Computed values

* MgIr2Sn2 in P-3m1, -1.5% biaxial strain in the (11-20) plane: DFT-PBEsol volume 18 Å^3/atom